Calculated properties

Crystal  Symmetry  Theory  Mean atomic volume [Å³ per atom]
orthorhombic Ba₄Ti₃O₁₀  Cmce  SevenNet-l3i5 (machine-learned potential)  14.4